Calculated properties

At the r²SCAN level, the Sc$_{0.8}$Zn$_{0.2}$O$_{1.4}$/4H-SiC insulator-semiconductor interface (remark: a learned potential made the glass) shows a ρ (insulator) of 3.85 g/cm^3 and an electronic dielectric constant of the gate insulator of 4.04.
According to r²SCAN, amorphous Y2O3 on 4H-SiC (remark: a learned potential made the glass) has a ρ (insulator) of 5.00 g/cm^3 and an electronic dielectric constant of the gate insulator of 3.81.